Computed values

baddeleyite-type HfO<sub>2</sub>, complex formed by a calcium dopant on a hafnium site and a niobium dopant on a hafnium site (Ca<sub>Hf</sub>–Nb<sub>Hf</sub>), most favourable atomic arrangement for each defect charge / HSE (remark: not checked against measurements) / lowest principal value of the elastic dipole (positive if it expands the crystal) (charge -1, Fermi level at the valence band top): 1.3 eV / middle principal value of the elastic dipole (positive if it expands the crystal) (charge -1, Fermi level at the valence band top): 4.6 eV / highest principal value of the elastic dipole (positive if it expands the crystal) (charge -1, Fermi level at the valence band top): 9.4 eV